CsScH2As2O8 in P-1 / r2SCAN / m_e* (DOS) 0.56 m_0 / electron effective density of states (Nc) at 300 K 1.1e+19 cm⁻³ / energy separation to the next conduction band 0.61 eV / hole effective mass m_h* 31 m_0 / hole density-of-states effective mass 18 m_0 / valence band effective density of states N_v at 300 K 2e+21 cm⁻³